{"compound": "BaSrHf2O6", "space_group": "P42/mcm", "method": "MACE-MPA-0 (machine-learned potential)", "highest zone-centre vibration of the computed cell [cm⁻¹]": 775.0, "energy relative to the I-42m order [meV/atom]": 2.352}
{"compound": "BaSrZrSnO6", "space_group": "P42/mmc, tetragonal", "method": "PBEsol", "highest zone-centre vibration of the computed cell [cm⁻¹]": 799.2, "energy relative to the F-43m order [meV/atom]": -1.780}
{"compound": "Tl2InSbS4", "space_group": "P-42m", "method": "PET-OMAD-S (machine-learned potential)", "highest zone-centre vibration of the computed cell [cm⁻¹]": 339.6, "energy relative to the I-42m order [meV/atom]": 0.540}
{"compound": "cadmium chloride (CdCl2)", "space_group": "R-3m, rhombohedral", "method": "vdW-DF-cx", "highest zone-centre vibration of the computed cell [cm⁻¹]": 236.3}